First-principles data

HSE06 gives Cd3SnSeTe3 (space group R3m) a calculated band gap of 0.00 eV.
optB88-vdW gives the tin platinum sulfide SnPtS4 (space group P2/m, monoclinic) a volume of 21.0 Å³/atom.
r²SCAN+D3(BJ) predicts that C8H10N2 (space group P2_1/c, monoclinic) (external pressure of 6 GPa) has a longest distance from C to its first shell of neighbours of 1.153 Å and a change in volume of -19.68 %.
PBEsol gives CaPPd2Si (space group I4mm, tetragonal) a volume of 16.6 Å³/atom.